{"compound": "amorphous Ga2O3", "system": "O atom (bonded to 3 Ga; 3.42 Å from the defect) at interstitial H (charge +1; as a hydroxyl; nearest metals Ga at 2.4 Å, Ga at 2.7 Å, Ga at 3.1 Å, Ga at 3.3 Å and Ga at 3.3 Å)", "method": "HSE06 on r²SCAN geometries", "remark": "such values missed their lab check; a learned potential made the glass", "¹⁷O quadrupolar coupling constant C_Q [MHz]": 5.39}
{"compound": "Zr at the Σ3 (112)[1-10] symmetric tilt grain boundary in fcc Rh", "system": "one solute atom per 0.71 nm²", "method": "r2SCAN meta-GGA", "remark": "this method missed its lab check", "impurity segregation energy from substitutional solution in bulk rhodium, energetically most favourable site (negative if bound) [eV]": -0.36}
{"compound": "(10-10) face of α-quartz SiO2 carrying 7.6 vicinal silanol groups per nm²", "system": "etch step (*O)3Si(OH) + HF(g) + HF(g) → (*O)2SiF(OH) + *OH + HF(g) (HF breaking the Si-O back bond, with a second HF as the proton's relay), 1.31 nm² supercell", "method": "RPBE//r²SCAN+rVV10", "remark": "r2SCAN+rVV10 missed its lab check on barriers", "energy barrier from the adsorbed reactants to the transition state [eV]": 2.42, "ΔE‡ measured from the separated reactants [eV]": 1.75, "activation energy E_a of the reverse reaction from an intermediate [eV]": 0.15}
{"compound": "GaP", "system": "Sn-on-P substitution, total magnetization (μB): 2 for q = +1, 1 for q = 0", "method": "r2SCAN meta-GGA", "remark": "the spin is unsure; such energies were too low in their lab check", "E_em^vert (e⁻ capture, initial q = +1) [eV]": 1.60, "Franck-Condon photoionization energy for hole release from charge +1 [eV]": 0.25}
{"compound": "the reaction 1/3 Pt(s) + CH3CH2I(g) → 1/3 PtI3(s) + 3/4 C(s) + 5/4 CH4(g)", "method": "RPBE//rev-vdW-DF2", "remark": "not checked against measurements", "reaction energy (electronic) [eV]": -0.62, "Gibbs free energy change at 200 °C for gaseous reactants and products each at 1 bar [eV]": -0.64, "Gibbs free energy change at 300 °C for gaseous reactants and products each at 1 bar [eV]": -0.63, "Gibbs free energy change at 400 °C for gaseous reactants and products each at 1 bar [eV]": -0.63}
{"compound": "cyclo[CH2CH2CH2CH2CH2CH2] on Si-terminated C49-type TiSi2(021) (a < c < b)", "method": "r²SCAN+rVV10//rev-vdW-DF2", "remark": "the same calculation in rev-vdW-DF2 missed its lab check", "E_ad (negative = bound) [eV]": -0.39, "formation energy referenced to gas-phase CH4 and H2 [eV]": 3.95}
{"compound": "Sb2Te3", "system": "recoiling Sb atom, tetradymite structure, bonded to 6 Te, 140-atom cell at 0 K, at r2SCAN+rVV10's lattice, kicked about 3° off [0001], 53° from pointing at a bonded neighbour, on a line that passes 2.2 Å from the Te atom 4.8 Å ahead, one trajectory after a recoil of 4.38 eV", "method": "r²SCAN molecular dynamics", "final N_int + N_off-site + N_antisite": 1, "number of atoms relocated to another lattice site of their own species": 0.00, "final distance of the primary recoil atom from its original lattice site [Å]": 2.6}
{"compound": "α-PdCl2 (110)", "system": "reaction Pd(CF3COO)* + Cl* → Pd vacancy + PdCl(CF3COO)(g) at a top Pd atom (originally bonded to 4 Cl), surface unit cell of 1.55 nm²", "method": "r²SCAN+rVV10", "remark": "not checked against measurements", "E_des of the etch product [eV]": 4.77}